A nearest-neighbor Si_As–Hᵢ pair in GaAs (charge 0, nearly C3v symmetry, local vibrational mode: the 5th highest of 6, a bend or wag of H across its bonds to Si and Ga) was studied in r2SCAN, where its angular deviation from ⟨110⟩ of the motion of the hydrogen atom in the defect equals 2 degrees.